Calculated properties

With SevenNet-l3i5 (machine-learned potential), we obtain for CdAlGaTe4 (I-4) an E_form of -0.4 eV/atom.

With PBEsol0, we obtain for Sc3Y2N5 (I4/mmm) (remark: doubtful: the step to a band edge, which was taken from another method's bands, may not hold here) a calculated VBM–CBM gap of 1.6 eV.